Within DFT (LDA), the neutral Ti vacancy (V_Ti) in TiC (P63/mmc, no. 194) (32-atom host supercell, C-rich regime) (remark: doubtful: it includes the strain energy of another functional's geometry) is found to have a formation energy of 7.67 eV. Within SevenNet-0 (machine-learned potential), Sb substituting for Se (site 2 of 4) in Al2Se3 (R3) (1 in 24) is found to have a substitutional energy of 1.42 eV.